Computed values

3-hexyne adsorbed on amorphous Si3N4 with 4.3 NH2 and 4.3 NH per nm² (not dissociated, surface concentration 0.86E14 cm-2) was studied in HSE06-D3//r2SCAN+rVV10 (remark: not checked against measurements; one small patch, and a learned potential made the glass; the surface is metastable, as it has a lower form; at best metastable, as a reacted form is lower in r2SCAN+rVV10), where its binding energy to the surface (negative if bound) equals -0.83 eV. Cl/h-BN (one atom on a free-standing monolayer with a single B vacancy) was studied in rev-vdW-DF2 on r2SCAN+rVV10 geometries (remark: barely checked against measurements), where its atomic binding energy at the strongest binding site (free-atom reference, exothermic positive) equals 2.61 eV, its energy relative to ½ Cl2 (at its deepest site) equals -1.20 eV and its energy relative to an adatom on the pristine sheet (at its deepest site) equals -1.87 eV. Within HSE06 on r2SCAN geometries, a Zn atom (bonded to 4 O; 1.95 Å from the defect) at an O vacancy (charge +2; the missing O was bonded to 2 In, 1 Ga and 1 Zn; nearest metals Zn at 1.9 Å, Ga at 2.0 Å, In at 2.3 Å, In at 3.1 Å and In at 3.6 Å) in a-InGaZnO4 at a low density of 5.24 g/cm³ (remark: such values missed their lab check; a learned potential made the glass; includes a lasting rearrangement of the glass) is found to have a ⁶⁷Zn C_Q of 28.3 MHz. Within ωB97M-V//ωB97X-D3(BJ), the process MoCl(g) + e⁻ → Mo⁺(g) + Cl(g) + 2e⁻ (remark: not checked against measurements) is found to have a thermodynamic threshold energy at 0 K of 10.76 eV.